Simulation summary

ZnInGaO₄ (R3m, No. 160), As_{O} defect, ordered structure, O site coordinated by 1 Ga and 3 Zn, neutral charge state, 1 unpaired electron, directionally averaged by PBEsol (partly with r²SCAN force constants) + T-matrix and Boltzmann transport (remark: the same calculation in r2SCAN missed its lab check; leaves out scattering by the defect's spin or reorientation; the real, disordered material conducts heat much less well) => kL (300 K, defect conc. 1e17 cm⁻³) 22.7 W/(m·K), lattice thermal conductivity κL (300 K, 1e18 defects/cm³) 22.4 W/(m·K), kL (300 K, defect conc. 1e19 cm⁻³) 20.0 W/(m·K), phonon thermal conductivity at 300 K and a defect density of 1 × 10²⁰ cm⁻³ 13.2 W/(m·K)
Ta₄N₅ (I4/m, No. 87), solute Mo atoms, rich limits from the elemental reference phases or the onset of spontaneous vacancy formation, neglecting secondary compound phases by PBEsol on r²SCAN geometries (remark: not checked against measurements) => equilibrium activation energy for diffusion by the interstitial mechanism, relative to its most stable site (Ta-rich limit) 5.34 eV, equilibrium activation energy for diffusion by the interstitial mechanism, relative to its most stable site (N-rich limit) 8.07 eV
sp²-bonded a-BN with one extra Rh atom, q = +1, ensemble mean over amorphous models, lowest-energy site in each by r2SCAN meta-GGA (remark: this method missed its lab check; the glass is a bond-switching model; the guest binds to a flaw of the glass in some cells) => nearest-neighbor distance of Rh 2.03 Å
baddeleyite-type HfO₂, Ti_{Hf}–Nᵢ complex, charge +1, atom: O with 1 N at 1.44 Å, 2 Hf at 2.15 to 2.39 Å and 1 Ti at 2.17 Å, 1.4 Å from the defect by PBEsol ΔSCF on r²SCAN geometries (remark: such values missed their lab check) => ΔEB(O 1s) relative to the same site in the perfect lattice 2.31 eV, O 1s XPS chemical shift vs. the mean of all oxygen sites in the defect-free crystal 2.07 eV